Tl2UCl6 (C2/m, No. 12) by r2SCAN+U -> minimum uranium–chlorine bond distance d$_{min}$ 2.61 angstrom, minimum thallium–chlorine bond distance d$_{min}$ 3.25 angstrom
Na$_4$HgTl$_3$ (No. 115) by r2SCAN meta-GGA -> minimum sodium–mercury bond distance d$_{min}$ 3.17 angstrom, minimum Na–Na interatomic distance 3.17 angstrom, minimum sodium–thallium bond distance d$_{min}$ 3.19 angstrom, minimum Tl–Tl interatomic distance 3.23 angstrom
RhSnSb (No. 14) by r2SCAN meta-GGA -> minimum rhodium–antimony bond distance d$_{min}$ 2.64 angstrom, minimum rhodium–tin bond distance d$_{min}$ 2.66 angstrom
Ca$_6$RhCu$_2$ (No. 14) by r2SCAN meta-GGA -> minimum calcium–rhodium bond distance d$_{min}$ 2.72 angstrom, minimum calcium–copper bond distance d$_{min}$ 2.95 angstrom
ordered Ba$_{1.5}$Ca$_{0.5}$PN$_3$ (No. 164) by r2SCAN meta-GGA -> minimum phosphorus–nitrogen bond distance d$_{min}$ 1.58 angstrom, minimum calcium–nitrogen bond distance d$_{min}$ 2.46 angstrom, minimum barium–nitrogen bond distance d$_{min}$ 2.74 angstrom
AgCrTe$_4$ (No. 10) by r2SCAN+rVV10 -> minimum chromium–tellurium bond distance d$_{min}$ 2.71 angstrom, minimum silver–tellurium bond distance d$_{min}$ 2.72 angstrom
Rb$_3$Nb$_2$Br$_9$ (No. 194) by r2SCAN+rVV10 -> minimum niobium–bromine bond distance d$_{min}$ 2.60 angstrom, minimum rubidium–bromine bond distance d$_{min}$ 3.57 angstrom
Cr$_5$Ir$_6$Ga (No. 71) by r2SCAN meta-GGA -> minimum chromium–iridium bond distance d$_{min}$ 2.56 angstrom, minimum iridium–gallium bond distance d$_{min}$ 2.58 angstrom
KIn$_2$I$_3$ (No. 139) by r2SCAN+rVV10 -> minimum indium–iodine bond distance d$_{min}$ 3.46 angstrom, minimum potassium–iodine bond distance d$_{min}$ 3.46 angstrom
Y$_5$Sc$_4$ (No. 69) by r2SCAN meta-GGA -> minimum Sc–Sc interatomic distance 3.33 angstrom, minimum yttrium–scandium bond distance d$_{min}$ 3.37 angstrom, minimum Y–Y interatomic distance 3.41 angstrom
Tl$_2$DyScS$_4$ (No. 10) by r2SCAN meta-GGA -> minimum scandium–sulfur bond distance d$_{min}$ 2.62 angstrom, minimum dysprosium–sulfur bond distance d$_{min}$ 2.72 angstrom, minimum thallium–sulfur bond distance d$_{min}$ 3.18 angstrom
La$_3$Ru$_2$Cu$_4$ (No. 12) by r2SCAN meta-GGA -> minimum Cu–Cu interatomic distance 2.41 angstrom, minimum ruthenium–copper bond distance d$_{min}$ 2.45 angstrom, minimum lanthanum–ruthenium bond distance d$_{min}$ 3.06 angstrom, minimum lanthanum–copper bond distance d$_{min}$ 3.09 angstrom
Ti$_3$Co$_2$Au$_3$ (No. 189) by r2SCAN meta-GGA -> minimum titanium–cobalt bond distance d$_{min}$ 2.53 angstrom, minimum cobalt–gold bond distance d$_{min}$ 2.66 angstrom
PdGaF$_5$ (No. 71) by r2SCAN meta-GGA -> minimum gallium–fluorine bond distance d$_{min}$ 1.85 angstrom, minimum palladium–fluorine bond distance d$_{min}$ 2.11 angstrom
Rb5AuO2Se (P4/mmm) by r2SCAN+rVV10 -> minimum gold–oxygen bond distance d$_{min}$ 2.00 angstrom, minimum rubidium–oxygen bond distance d$_{min}$ 2.68 angstrom, minimum rubidium–selenium bond distance d$_{min}$ 3.64 angstrom
Y8CP3Se4 (R-3m) by r2SCAN meta-GGA -> minimum yttrium–carbon bond distance d$_{min}$ 2.60 angstrom, minimum yttrium–phosphorus bond distance d$_{min}$ 2.76 angstrom, minimum yttrium–selenium bond distance d$_{min}$ 2.91 angstrom